Calculated properties

Calculations on the (100) surface of CsTaSBr4 (C2) (11.3 Å film) with DFT-HSE06 yield a computed minimum direct band gap of 3.227 eV.
With rVV10, we obtain for a 2D sheet of ZrMoSe4 (Cm) (1 monolayer) a computed minimum direct band gap of 0.368 eV.
Calculations on the (100) surface of K2NaI3 (Immm) (7.2 Å film) with DFT-r2SCAN yield a computed minimum direct band gap of 3.765 eV.
Calculations on a thin (110)-oriented layer of Ga2PAs (approximately 10 Å thick) with HISS yield a computed minimum direct band gap of 1.384 eV.
With DFT-HSE06, we obtain for a (100)-oriented surface of BaBiS2F (P4/nmm) (slab thickness = 4.2 Å) a computed minimum direct band gap of 2.223 eV.
With HISS, we obtain for ScInN2 (Pmc21) a computed minimum direct band gap of 3.933 eV and a harmonic average of the effective mass of holes over crystal directions of 1.440 m0.
With DFT-r2SCAN, we obtain for the (100) surface of stannite Ag2CdGeSe4 (I-42m) (14.7 Å film) a computed minimum direct band gap of 0.909 eV.
Calculations on a (100)-oriented surface of K2SnBr4 (C2/m) (slab thickness = 6.2 Å) with HSEsol yield a computed minimum direct band gap of 3.717 eV.